First-principles data

Crystal	Symmetry	System	Theory	Remark	Mean density of states in a window of roughly ±0.2 eV centred on E$_F$ [states/eV per atom]
PtSb$_2$ (platinum diantimonide)	P$\bar{3}$m1, trigonal	(11$\bar{2}$0) face, 5.9 Å slab	PBEsol	-	0.550
Ir1 Ru1 Sn1 Zn1 (110)	P4mm, tetragonal	4.4 Å slab	PBEsol	-	1.068
Ag1 Cu1 S2	P2$_1$/c, monoclinic	-	PBEsol	-	0.381
Mo1 N2 Ta1 (10$\bar{1}$0)	P$\bar{3}$m1, trigonal	7.5 Å slab	PBEsol	-	0.434
B2 NiAl	Pm-3m	(110) surface, 10.2 Å film	PBE	-	0.506
YPdGe	F-43m	(110) surface, 4.5 Å film	r²SCAN	-	0.824
V2CSi	R-3m	(11-20) surface, 7.2 Å film	r²SCAN	-	0.837
oP10-iron tetraboride (010)	-	7.9 Å slab	PBEsol	doubtful	0.373
Al5 Cu1	-	thin (001)-oriented layer, film thickness ~13 Å, {111}-oriented with respect to the parent cubic axes	PBE	-	0.379
AuCu3-type YIn3	Pm-3m	-	LDA	-	0.448
MnP-type palladium monosilicide (010)	Pnma, orthorhombic	6.9 Å slab	PBEsol	-	0.406
Ta2NbCN2	Amm2	(010) surface, 13.7 Å film	BLYP	-	0.396